With PET-OMat-S (machine-learned potential), we obtain for HfN3TiV (space group P-3m1) (P-3m1-type order, 0% pairs of dissimilar atoms) a formation energy per atom of -1.51 eV/atom.
Calculations on CO8Si2Sn (space group P3m1) with revPBE+D3(BJ) (remark: doubtful: it includes the strain energy of another functional's geometry) yield a formation energy per atom of -1.71 eV/atom.